Formula & Symmetry & System & Theory & Remark & Work function Φ [eV] \\
\hline
Ru2IrSi3 & P4/mmm & (101) surface, 8.4 Å film & r²SCAN+SOC & - & 4.5 \\
(100) orthorhombic Ni₂GaGe₂ surface & Pmmn, orthorhombic & 8.0-Å-thick slab & LDA & - & 4.7 \\
rhombohedral TaBSe & R-3m, rhombohedral & nanosheet, 2 ML & r²SCAN+D3(BJ) & doubtful & 4.8 \\
ScNiP & Pnma & (010) surface, 5.6 Å film & vdW-DF3-opt2 & - & 4.2 \\
Ca2Ag6Zn & P-3m1 & (0001) surface, 12.1 Å film & PBEsol & - & 4.2 \\
(11-20) rhombohedral AgSn₂Sb surface & R-3m, rhombohedral & 6.3-Å-thick slab & PBEsol & doubtful: the cell's symmetry or starting geometry may have kept it from a lower structure & 4.2 \\
(010) monoclinic Ba₃Pd₂Cu₂ surface & C2/m, monoclinic & 4.4-Å-thick slab & PBEsol & - & 2.2 \\
(001) cubic uranium arsenide surface & Fm-3m, cubic & 14.2-Å-thick slab & PBEsol & - & 3.6 \\
CaMgAuIn & C2/m & (110) surface, 4.1 Å film & LDA & - & 3.2 \\
VCo4Al5 & P4/mmm & (101) surface, 5.5 Å film & r²SCAN & doubtful & 4.0 \\
HfNi2Cu & I4/mmm & (100) surface, 3.8 Å film & r²SCAN & - & 4.0 \\
(010) triclinic Ag₅In₂Sn₂ surface & P-1, triclinic & 10.1-Å-thick slab & PBEsol & - & 4.1 \\
(010) monoclinic Na₆CdGe₂ surface & C2/m, monoclinic & 7.8-Å-thick slab & PBEsol & - & 3.1 \\
(11-20) hexagonal Sc₂SbTe surface & P6₃/mmc, hexagonal & 10.2-Å-thick slab & LDA & - & 4.1 \\
(010) orthorhombic FePt₃Cu₂ surface & Cmmm, orthorhombic & 5.8-Å-thick slab & PBEsol & - & 5.2 \\
(11-20) rhombohedral Y₂BiTe surface & R-3m, rhombohedral & 8.7-Å-thick slab & SG4 & - & 3.3 \\